Calculated properties

r2SCAN+rVV10 run on bare Ru(0001) surface, reaction Hf(NMe2)4 → C8H23HfN4* + H* (by C-H scission; Hf(NMe2)4 = tetrakis(dimethylamido)hafnium) at a full inhibitor layer of benzenethiol (bound by PhSH → C6H5* + S* + ½ H2; 1.9 per nm²), less one molecule per cell,, 1.57 nm² cell finished: Bader charge of the reacting Ru atom at the transition state = 0.10 e, Bader charge of the reacting C atom at the transition state = 0.18 e, Bader charge of the reacting H atom at the transition state = -0.05 e